According to DFT (r2SCAN), Al2N4SiZn [I-42m, No. 121] has a bulk modulus of 214 GPa. According to DFT (r2SCAN), a (100) slab of OsPtSb2Zr2 [P21/m, No. 11] has a surface energy of 1.09 J/m².